Computed values

According to r2SCAN0, monoclinic BiSbSeTe₂ (P2/m) (remark: doubtful: it includes the strain energy of another functional's geometry) has an energy relative to the P21/m ordering of 0.983 meV atom⁻¹.